Calculated properties

r2SCAN run on In5Rh3Y2 (Cmc21, #36) finished: plasma energy in r2SCAN = 3.05 eV, resistivity at 300 K of a square wire 8 nm wide in r2SCAN = 40.1 μΩ cm, phonon-limited resistivity at 77 K by Ziman's formula in r2SCAN = 13.18 μΩ cm, Drude lifetime of the electrons at 300 K in r2SCAN = 8.2 fs, rise of the phonon-limited resistivity with temperature at 300 K in r2SCAN = 0.345 % per K, ratio of the highest to the lowest resistivity by direction = 5.50
phonons at Γ and the response to a field (r2SCAN) run on chalcopyrite SnMgP2, temperature: 900, bands: hse06, carriers: electrons, doping: 19 finished: static permittivity, as AMSET was given it = 10.7, polar phonon's effective energy = 44 meV
r2SCAN run on Ni4SiB (P21/m, #11) finished: bulk modulus = 228 GPa
r2SCAN+DMFT at 600 K with no U on the anions and a fixed double counting, paramagnetic, from the conductivity under 0.5 eV run on InMn7N2 (P4/mmm, #123) finished: plasma energy of the conductivity under 0.5 eV by DMFT = 3.23 eV
r2SCAN run on Li2Rb2SiO4 (P-1, #2) finished: bulk modulus = 52 GPa
r2SCAN run on Nb5InC2 (Immm) finished: depth of absorption at 30.4 nm by TDDFT = 5.7 nm, depth of absorption at 58.4 nm by TDDFT = 11.0 nm, reflectance at 30.4 nm by TDDFT = 5.12 %, reflectance at 58.4 nm by TDDFT = 14.0 %
r2SCAN run on TiNiP2 (P63/mmc) finished: formation energy = -0.81 eV/atom
r2SCAN run on ZnSrPF (P4/nmm, #129) finished: lattice thermal conductivity in its best direction at 300 K by the Boltzmann equation in r2SCAN = 6.76 W/(m K)